Computed values

Crystal, Space group, Case, Functional, Remark, Formation energy [eV/atom], measured
Ag2MnI6, Fm-3m, -, DFT-PBEsol, -, 0.0, -
Ti₃SiGe, Cmcm, -, DFT-PBEsol, -, -0.5, -
Zn₇Sn, Fm3̄m, -, SCAN, doubtful: it includes the strain energy of another functional's geometry, 0.2, -
SrNbSe₃, Pm3̄m, -, DFT-HSE06, -, -1.2, -
BaPdS₂O, Cmcm, -, DFT-HSE06, doubtful: it includes the strain energy of another functional's geometry, -1.1, -
CaFePdGe₂, I4̄m2, -, DFT-r2SCAN, not the ground state, -0.5, -
AgCuMgSiS4, I-4, -, DFT-PBEsol, -, -0.7, -
cubic perovskite strontium metasilicate, -, -, SevenNet-l3i5+D3(BJ) (machine-learned potential), -, -2.9, "SrSiO3 (C2/c): formation enthalpy = -1601 kJ/mol, or -3.319 eV/atom (298 K)"
MgIn2SiSe6, R-3, -, vdW-DF-cx, doubtful: it includes the strain energy of another functional's geometry, -0.6, -
Ba₃La₆CoCu₂, P3̄1m, -, DFT-r2SCAN, -, 0.1, -
C9H3Cl2NO2S, C2/c, -, r2SCAN+D3(BJ), -, -0.1, -
IrCoSi, P4/nmm, -, MACE-MPA-0 (machine-learned potential), -, -0.4, -
V₂CrCo₉, P4/mmm, -, MACE-MPA-0 (machine-learned potential), -, -0.1, -
PtCo₃Si₈, Cmmm, -, DFT-PBEsol, -, -0.6, -
Ag4AlGa3Te8, P1, -, PET-OMAD-S+D3(BJ) (machine-learned potential), -, -0.1, -
Cu2Al3, I4/mmm, -, PET-OMat-S (machine-learned potential), -, -0.1, -
RhNiSi₃Ge, P2₁/m, -, DFT (LDA), doubtful: it includes the strain energy of another functional's geometry, -0.4, -
La₂Ni₃Pd₄, Fmmm, -, DFT-HSE06, doubtful: it includes the strain energy of another functional's geometry, -0.6, -
monoclinic CoGe, C2/m, -, RPA@r2SCAN, -, -0.1, -
LaZn₄Ga₂, Cmmm, -, PBEsol+D3(BJ), doubtful: it includes the strain energy of another functional's geometry, -0.3, -
Pb₃CdSnTe₅, R3m, -, PET-OMAD-S (machine-learned potential), -, -0.3, -
In₂Ga₂AlSb₅, C222₁, -, DFT-PBEsol, doubtful: it relaxed to a cell whose proportions differ from the given one's by over 8%, -0.1, -
Ge₂SSe, -, 2D sheet, DFT-PBEsol, -, -0.2, -
Hf₂ZrTi₃Ge₂Si, Amm2, -, MACE-MPA-0 (machine-learned potential), -, -0.8, -
Zr₃B₂, P4/mbm, -, DFT-r2SCAN, -, -0.5, -
LaRe2B2, I4/mmm, -, DFT-r2SCAN, -, -0.3, -
CoAg7, Fm-3m, -, DFT-PBEsol, not the ground state, 0.2, -
Co3Ni4, I4/mmm, -, DFT-r2SCAN, doubtful: it includes the strain energy of another functional's geometry, 0.0, -
Y₃TaSe₇, Cmcm, -, DFT-PBEsol, -, -1.4, -
PdAuAl₂, C2/m, -, r2SCAN+rVV10, doubtful: it includes the strain energy of another functional's geometry, -0.6, -
V₂InN, P6₃/mmc, -, RPA@r2SCAN, doubtful: it includes the strain energy of another functional's geometry, -0.6, -
RbYIn₂Cl₆, R3, -, DFT-HSE06, -, -1.8, -